| formula | space group | case | method | remark | pair binding energy (positive when binding is favorable) [eV] |
|---|---|---|---|---|---|
| Ru | P6<sub>3</sub>/mmc, hexagonal | C_i–P_Ru defect pair, supercell of 96 sites, pair distance 4.55 Å, 1 shared host neighbour, C with 6 neighbouring Ru | r²SCAN | not checked against measurements; the interaction reaches far, so further shells and periodic images may matter | 0.171 |